Simulation summary

Formula, Symmetry, System, Theory, Remark, Isotropic ⁷³Ge hyperfine constant [MHz], Anisotropic ⁷³Ge hyperfine coupling constant b (A∥ = a + 2b) [MHz]
Ge-I, -, "point defect Co_Ge, at the measured lattice, charge -1, spin 1, about C3v symmetry, nucleus: Ge with 4 Ge at 2.44 to 2.46 Å, 3.99 Å from the atom with the most spin, mean of 3 alike", r²SCAN on HSE06 geometries, sensitive to the k-mesh; the isotropic part lacks core polarization, -1.52, 0.33
alpha-quartz GeO₂, -, "Hf_Ge-V_O, charge +1, spin 1/2, about C1 symmetry, nucleus: Ge with 4 O at 1.73 to 1.75 Å, 3.19 Å from the atom with the most spin", r²SCAN on HSE06 geometries, this charge is never the stable one; the isotropic part lacks core polarization, -27.6, -1.14
zinc-blende Si₀.₅Ge₀.₅, "F-43m, cubic", "P_Ge-Oᵢ, an ordered alloy, charge 0, spin 1/2, about Cs symmetry, nucleus: Ge with 4 Si at 2.40 to 2.41 Å, 7.86 Å from the atom with the most spin, mean of 4 alike", PBEsol on HSE06 geometries, "this charge is never the stable one; probably depends on the cell's size; sensitive to the k-mesh; rough, as it's sensitive to the k-mesh; the isotropic part lacks core polarization", -13.6, -0.16
α-Al₂O₃, "R-3c, rhombohedral", "C_O-Ge_Al, charge 0, spin 1/2, about C1 symmetry, nucleus: Ge with 1 C at 1.83 Å and 5 O at 1.88 to 2.09 Å, part of the defect, 1.83 Å from the atom with the most spin", r²SCAN on HSE06 geometries, the isotropic part lacks core polarization, 25.6, -1.08
monoclinic ZrO₂, -, "Ga_Zr-Ge_Zr, charge 0, spin 1/2, about C1 symmetry, nucleus: Ge with 6 O at 1.87 to 2.00 Å, part of the defect, 1.88 Å from the atom with the most spin", PBEsol on HSE06 geometries, "a lower, rearranged state exists; the isotropic part lacks core polarization", 10.3, 0.19
α-quartz SiO₂, -, "Ge_Si-Kᵢ, charge 0, spin 1/2, about C1 symmetry, nucleus: Ge with 4 O at 1.83 to 1.90 Å, part of the defect and with the most spin", PBEsol on HSE06 geometries, this charge is never the stable one; the isotropic part lacks core polarization, -772, -10.8
bixbyite Y₂O₃, -, "Ge_Y-Oᵢ, charge 0, spin 1/2, on the Y site with 6 O at a mean 2.28 Å, about C1 symmetry, nucleus: Ge with 4 O at 1.75 to 1.81 Å, part of the defect, 3.83 Å from the atom with the most spin", r²SCAN on HSE06 geometries, this charge is never the stable one; the isotropic part lacks core polarization, -16.6, -1.33